HfTiSn2C4 in P3m1, under biaxial strain of -2% in the (11-20) plane | r2SCAN | static dielectric constant 16.8
PdCu4Sb in F-43m | HSE06 | lowest optical phonon at the zone centre (negative if imaginary) 36.15 cm⁻¹
In2Al5Sb4As3 in R3m, pressurized to 2 GPa | PET-OMAD-S+D3(BJ) (machine-learned potential) | lowest optical phonon at the zone centre (negative if imaginary) 23.31 cm⁻¹
ScAgZnAl in F-43m | HSE06 (remark: without LO-TO splitting) | highest zone-center phonon 237 cm-1